Computed values

compound & space group & theory & remark & result \\
\hline
La2Pd2Ga3 & C2/m & r²SCAN & - & quadrupole coupling size (Pd) 132 MHz; highest NQR line (Pd) 36.4 MHz \\
monoclinic BiI$_2$Br & C2/m, No. 12 & r2SCAN+rVV10 & - & calculated band gap 2.5 eV \\
hexagonal AuPrGe & P6$_3$mc, No. 186 & r²SCAN & - & nearest neighbours (Au–Ge) 2.59 Å; nearest neighbours (Pr–Ge) 3.16 Å \\
CuMg2Nb2O8 & C2/c & r²SCAN & elastically unstable & elastic constant (C44) 11.6 GPa; elastic constant (C55) 62.6 GPa; elastic constant (C66) -20.7 GPa; elastic constant (C15) 23.8 GPa; elastic constant (C25) 6.6 GPa; elastic constant (C35) 37.9 GPa \\
orthorhombic CuLaCaTeSe$_2$ & Cmcm, No. 63 & r2SCAN+rVV10 & - & mean Bader charge (Ca) 1.51 e; mean Bader charge (La) 1.78 e; mean Bader charge (Cu) 0.18 e; mean Bader charge (Te) -1.07 e; mean Bader charge (Se) -1.20 e \\
AuAsSe & Cm & r2SCAN+rVV10 & - & resistivity times mean free path along worst axis 106 ×10⁻¹⁶ Ω m² \\
orthorhombic PtBa$_5$As$_2$O & Cmc2$_1$, No. 36 & r2SCAN+rVV10 & - & electrons per atom (filled shells, As 4p) 4.8; band centre from the valence band top (filled shells, As 4p) -0.87 eV; electrons per atom (filled shells, O 2p) 5.2; band centre from the valence band top (filled shells, O 2p) -2.81 eV \\
monoclinic SrLi$_2$I$_4$ & C2/m, No. 12 & r2SCAN+rVV10 & - & electron mass (along b) 0.40 m_e; electron mass (at 13° from a) 0.65 m_e; electron mass (at 13° from the normal to the ab plane) 3.2 m_e \\